DFT results

With DFT-r2SCAN, we obtain for a sheet of InGaS2 (remark: doubtful) an electron affinity χ of 4.4 eV.

Calculations on RbCsSiBrI5(0 1 0) (space group Imm2) (d_slab = 4.0 Å) with MS2 yield an electron affinity χ of 4.2 eV.

With AM05, we obtain for a neutral missing S atom (site 3 of 6) in a sheet of Bi3SbS6 (cell size N_atoms = 30) an electron affinity χ of 4.1 eV.

Calculations on Sn2STe(11-20) (space group R-3m) (d_slab = 8.5 Å) with PW91 yield an electron affinity χ of 3.9 eV.

Calculations on zinc-blende GaAs(1 1 0) (space group F-43m) (d_slab = 6.0 Å) with revTPSS yield an electron affinity χ of 4.8 eV. In experiments on the (110) surface of GaAs (F-43m), the electron affinity is 4.07 eV (single crystal, (110) face, photoelectric threshold minus gap).

With DFT-r2SCAN, we obtain for a (11-20)-oriented surface of tin germanide (SnGe3) (space group P3m1) (H-terminated 8.3 Å slab) an electron affinity χ of 3.4 eV.

Calculations on a (0 0 1)-oriented surface of thenardite (Na2SO4) (space group Fddd) (d_slab = 6.2 Å) with DFT-PBEsol yield an electron affinity χ of 2.3 eV.

Calculations on GaBP2(1 0 0) (space group P-4m2) (d_slab = 15.8 Å) with DFT (LDA) yield an electron affinity χ of 4.8 eV.